First-principles data

* gaseous MnH(CO)2, name: dicarbonylhydridomanganese: ωB97M-V//ωB97X-D3(BJ) (remark: not checked against measurements; spin-contaminated) anion vertical detachment energy 1.77 eV
* amorphous multicomponent oxide with In, Ga and Zn cations in a mole ratio of 2:1:1, O atom (bonded to 2 In and 2 Ga; 3.06 Å from the defect) at interstitial H (charge +1; as a hydroxyl; nearest metals In at 2.5 Å, Ga at 2.7 Å, In at 2.7 Å, In at 2.8 Å and In at 3.1 Å): HSE06 on r2SCAN geometries (remark: such values missed their lab check; a learned potential made the glass) quadrupole coupling C_Q of ¹⁷O 2.40 MHz
* the gas-phase dissociative electron attachment e⁻ + MoBr2(CO)3 → MoBr(CO)3 + Br⁻: PBE0-D3(BJ)//ωB97X-D3(BJ) (remark: not checked against measurements; a ground state's spin is unsure) thermochemical threshold energy at 0 K -0.68 eV
* gaseous GaMe2(NMe3)⁺, singlet, cation of: dimethyl(trimethylamine)gallium: ωB97X-D3(BJ) zero-point energy 5.365 eV
* single silicon adatom on the silicon-terminated (101) face of ThSi2-structured LaSi2, ideal cut: PBEsol + transition-state theory with r2SCAN vibrations (remark: the same calculation in r2SCAN missed its lab check on pure metals' adatoms; its lowest form is Si vacancy plus 2 × Si adatom; a lower path may exist; another, rearranged cut of this plane is lower; this ideal face wouldn't be stable in equilibrium) log10 of the defect's own diffusion coefficient in cm²/s at 300 °C (along [010]) -9.3
* a-InGaZnO4 obtained at a quenching rate of 270 K ps⁻¹, In atom (neighbours O at 2.05, 2.14, 2.17, 2.22 and 2.27 Å; nearest metal In at 3.22 Å; 4.26 Å from the defect) at an O vacancy (charge +1; the missing O was bonded to 3 In and 1 Ga; nearest metals In at 1.5 Å, In at 2.1 Å, In at 2.4 Å, Ga at 2.8 Å and In at 3.6 Å): DFT-r2SCAN (remark: not checked against measurements; a learned potential made the glass; this method's Ga and In couplings were 30 to 70% too small in two measured radicals; the isotropic part lacks core polarization; this form is never the stable one in HSE06) isotropic ¹¹⁵In hyperfine coupling 169 MHz, principal ¹¹⁵In hyperfine value (smallest in size) 164 MHz, principal ¹¹⁵In hyperfine value (middle in size) 165 MHz, principal ¹¹⁵In hyperfine value (largest in size) 176 MHz
* amorphous multicomponent oxide with In, Ga and Zn cations in a mole ratio of 1:3:6, O atom (bonded to 4 Zn; 3.16 Å from the defect) at an O vacancy holding one H (charge -1; as H on metal; the missing O was bonded to 1 Ga and 3 Zn; nearest metals Ga at 1.8 Å, Zn at 1.9 Å, Zn at 2.2 Å, Zn at 2.6 Å and Zn at 3.3 Å): HSE06 on r2SCAN geometries (remark: such values missed their lab check; a learned potential made the glass; metals trap two of the electrons, and in HSE06 such forms are almost never as stable as charge +1; the sign means little, as η is near 1) quadrupole coupling C_Q of ¹⁷O 2.20 MHz
* cubic Si (elemental silicon) (Fd-3m, no. 227), thallium at a substitutional silicon site at the extrinsic stacking fault on the (111) plane, charge -1, relative to its site in the bulk: HSE06 on r2SCAN geometries (VASP) (remark: not checked against measurements) site energy (1.2 Å from the fault's middle, in cubic stacking) -0.020 eV, site energy (2.0 Å from the fault's middle, in hexagonal stacking) -0.080 eV, site energy (4.3 Å from the fault's middle, in hexagonal stacking) -0.084 eV
* reaction NbF5(g) + 9/2 SiH3N(CH3)2(g) → NbSi2(s) + 9/2 CH3NCH2(g) + 5/2 SiF2(g) + 9 H2(g): ωB97M(2) with measured sublimation enthalpies and rev-vdW-DF2's formation energy of the solid (remark: the same calculation in ωB97M-V missed its lab check) reaction enthalpy at 298 K 5.60 eV
* elementary step CH2CHCC* + * → CHCHCC* + H* on Cu(111): RPBE//rev-vdW-DF2 (remark: not checked against measurements) reaction energy (each species adsorbed separately) 0.98 eV
* O3 adsorbed on the (0001) face of β-Si3N4 carrying 6.0 × 10¹⁴ cm⁻² NH2 and 6.0 × 10¹⁴ cm⁻² NH, coverage 0.67 per nm², reacted: split into O2 (on Si) and NOH2 (with NH2 from the surface, unbound), 1 O-O bond opened: HSE06-D3//r2SCAN+rVV10 (remark: not checked against measurements; other products may be lower) reactive adsorption energy from the gas (negative if exothermic) -1.32 eV
* amorphous In-Ga-Zn oxide (In:Ga:Zn = 2:2:1), Ga atom (bonded to 6 O; to 5 O without the defect; 3.99 Å from the defect) at interstitial H (charge -1; as H on metal; nearest metals In at 1.8 Å, Ga at 1.9 Å, Zn at 3.3 Å, In at 3.4 Å and In at 3.4 Å): DFT-r2SCAN (remark: not checked against measurements; a learned potential made the glass; usually not the lowest form at this charge; includes a lasting rearrangement of the glass; without the cell's charged background, about 0.2 eV higher per unit of positive charge; with the core hole its sign may differ) initial-state Ga 1s binding-energy shift (relative to its element's mean in the defect-free film) -0.51 eV, initial-state Ga 1s binding-energy shift (relative to the same atom without the defect) -0.41 eV
* gaseous OsH3, name: osmium trihydride: ωB97M-V//ωB97X-D3(BJ) (remark: not checked against measurements) vertical ionization energy 8.69 eV, adiabatic ionization energy 8.44 eV, vertical electron affinity 0.76 eV
* a 3-atom Pt cluster on a free monolayer of MoS2, with one top S in 16 missing, lowest flat-lying form: r2SCAN+rVV10 shortest Pt-Pt distance within the cluster 2.53 Å, shortest distance to a surface S atom 2.35 Å, net Bader charge on the cluster -0.20 e, net Hirshfeld spin moment on the cluster 0.0 μB, adhesion energy against the free cluster frozen in this shape (positive if bound) 6.62 eV
* As in place of one N atom in the top plane of the TiN(100) surface, As relaxes off the site: BEEF-vdW on rescaled rev-vdW-DF2 geometries (remark: the same calculation in rev-vdW-DF2 missed its lab check on pure metals; reference state: run without spin, though it may be magnetic) segregation energy (from the like site 4.3 Å deep, negative if this site is favored) -5.22 eV
* clean m-HfO2(-111), C atom (bonded to H, O and 2 C) of intact adsorbed iPrOH, coverage 0.76 per nm²: HSE06 ΔSCF on r2SCAN+rVV10 geometries (remark: its lab check passed, but had no case like this) core-level C 1s binding energy (from the vacuum level of the adsorbate-free surface, calibrated to one measured line) 291.99 eV